Calculated properties

At the an optimally tuned hybrid (PBE-based) level, Zn2CuCa2P3 (P63/mmc) shows a tuned percentage of short-range HF exchange of 21.0 % and a spread of the Wannier function used for tuning of 3.51 Å².
According to r²SCAN+rVV10, Sc3BO6 (Cmc21) has a calculated smallest direct gap of 4.31 eV.
According to r²SCAN+U, with HSE06's ε∞, V3ZrO9 (C2/c) has a maximum phonon frequency ω_max at Γ (with NAC) of 1018 cm-1.
According to HSE06, Ti8O13 (P-1) has a max. atomic moment of 0.66 Bohr magnetons, a magnetic polarization J of 0.00 T and an energy gain of the FM state over the most stable alternative spin configuration of -20 meV per magnetic atom.